{"compound": "intermetallic CoAgCu6", "space_group": "P2/m", "method": "HSE06", "electronic density of states near the Fermi level (within about 0.2 eV) [states/eV per atom]": 0.225, "spin polarization near the Fermi level [%]": -2.46, "largest local magnetic moment (spin contribution) [Bohr magnetons]": 2.328}
{"compound": "C6H2Br2N2O", "space_group": "P2_12_12_1", "system": "at a pressure of 2 GPa", "method": "HSE06+D3(BJ)", "effective mass of electrons [m_0]": 3.00}